Task: estimate the r2SCAN meta-GGA result for an O atom (neighbours Zn at 2.01 Å (which has 5 O), Zn at 2.05 Å (4 O), In at 2.16 Å (5 O), In at 2.16 Å (4 O); 3.52 Å from the defect) at an O vacancy (charge +1; the missing O was bonded to 3 In and 1 Zn; nearest metals In at 1.9 Å, Zn at 2.2 Å, In at 2.5 Å, In at 2.8 Å and In at 2.9 Å) in a-InGaZnO4 (low density, 5.53 g/cc) (remark: a learned potential made the glass; this form is never the stable one in HSE06).
Answer: net s spin on the atom (in its PAW sphere) 0.009 electrons and net p spin on the atom (in its PAW sphere) 0.066 electrons